Co in Fm-3m, solute Si on the (111) surface, unreconstructed, with the B step (close-packed, with a triangular microfacet), on the vicinal (332) surface with terraces 11.3 Å wide, one Si per 7.3 Å of step, with Si attached to the step as an adatom by PBEsol => atomic magnetic moment of silicon 0.1 Bohr magnetons